P on Si's site with added H near the interface of SiO2 on the polar faces of 4H-SiC, 3.2 Å into the 4H-SiC from interface 1, the Si face, (0001), of 4H-SiC against SiO2 / r²SCAN (remark: one site in one model; a metastable level in HSE06; the passivant doesn't stay bonded at the defect; the same calculation in HSE06 missed its lab check) / (+2/+1) charge transition level above the VBM of 4H-SiC 0.82 eV
H at an interstitial site near the interface between (0001)-oriented 4H-SiC and its Al2O3 overlayer, Al2O3/4H-SiC(000-1) C-face interface 2, 0.4 Å into the amorphous Al2O3, neighbours 1 C at q = +1 and 1 C at q = -1 / HISS (remark: one site in one model; one charge is only metastable; includes a wider rearrangement of the stack; the H stays a proton, with its electrons on the stack's own atoms; the same calculation in HSE06 missed its lab check) / (0/-1) charge transition level above the VBM of 4H-SiC -1.11 eV